Simulation summary

Calculations on the (0 1 0) AlFe6B6 surface (Cmmm, #65) with RPBE (remark: on (010), next to Al) yield an energy of H2O's fragments side by side in RPBE of -1.18 eV.

Calculations on the (001) surface of Cs2Pt4Ge3Si (Amm2) with RPBE (remark: on the second side of (001), O next to Cs and Ge, H to Pt) yield an energy of H2O's fragments side by side in RPBE of 0.86 eV.

With RPBE, we obtain for the (0 0 1) Nb4Ta3B4C4 surface (Immm, #71) (remark: on (001), O next to Nb, H to C) an energy of H2O's fragments side by side in RPBE of 0.14 eV.

Calculations on the (0001) Ti3Mg4N6 surface (R-3m, #166) with RPBE (remark: on (0001), next to Mg) yield an energy of H2O's fragments side by side in RPBE of -2.60 eV.

Calculations on the (0001) Ti12Hf surface (P6_3/m, #176) with RPBE (remark: on (0001), next to Hf and Ti) yield an energy of H2O's fragments side by side in RPBE of -3.16 eV.

With RPBE, we obtain for the (1 1 6) Zn4Ni5Ge2 surface (Immm, #71) (remark: on (116), O next to Ni and Zn, H to Ge and Ni) an energy of H2O's fragments side by side in RPBE of 0.34 eV.

With RPBE, we obtain for the (0001) Ti4Pt2N3 surface (P-3m1, #164) (remark: on (0001), O next to Pt, H to Pt and Ti) an energy of H2O's fragments side by side in RPBE of 1.12 eV.

Calculations on the (001) surface of Ti2GeSi3 (Pmma) with RPBE (remark: on (001), O next to Ge and Ti, H to Ti) yield an energy of H2O's fragments side by side in RPBE of 0.32 eV.